| Crystal | Case | Theory | Remark | Shortest Mo-Si distance from the antisite atom [Å] | Shortest Mo-Mo distance from the antisite atom [Å] | Bader charge of the Mo antisite atom [e] | Hirshfeld magnetic moment of the Mo antisite atom [μB] | Voronoi volume of the Mo antisite atom [Å³] |
|---|---|---|---|---|---|---|---|---|
| substitutional Mo on an Si site at the coincidence interface between tetragonal MoSi$_2$(110) and O-terminated α-quartz SiO$_2$(0001) | most favourable site, a single antisite atom per 1.59 nm², 9:7 in-plane cell ratio, misoriented by 19°, SiO$_2$ strained 4.4%/4% | r²SCAN | an idealized interface, with no sites tried inside the SiO2; the partner has distorted | 2.39 | 2.61 | 0.36 | 0.00 | 16.6 |